First-principles data

1. W2C (P-31m), (11-20) surface, 7.8 Å film: BEEF-vdW (remark: doubtful: it includes the strain energy of another functional's geometry) surface energy 3.39 J/m²
2. Rh2CoSn (I4/mmm), (100) surface, 4.0 Å film: PET-OMat-S (machine-learned potential) surface energy 1.56 J/m²
3. VPtGa (I4mm), (110)-oriented surface, film thickness 9.8 Å: PET-OMat-S (machine-learned potential) surface energy 1.65 J/m²
4. Ta₄AlSi (I422), (100)-oriented surface, film thickness 9.3 Å: r2SCAN+SOC surface energy 3.15 J/m²